| Crystal | Case | Theory | Remark | min(a$_{pc}$, b$_{pc}$, c$_{pc}$) [Å] | Intermediate edge length of the pseudocubic cell [Å] | Longest pseudocubic lattice parameter [Å] |
|---|---|---|---|---|---|---|
| ZrO$_{2}$ in the monoclinic P21/c phase | stress-free | HSE | - | 5.150 | 5.197 | 5.324 |
| Co-doped m-HfO$_{2}$ (P21/c), 6.25 cat% Co, with 3.12% compensating O vacancies | stress-free, one quasi-random Hf30Co2O62 cell | GGA-PBEsol | not checked against measurements | 5.105 | 5.154 | 5.274 |